Within DFT-LDA, TiB [Pnma] (+4.5% uniaxial strain along [100]) is found to have a mean density of states in a window of roughly ±0.2 eV centred on EF of 0.526 states/eV per atom.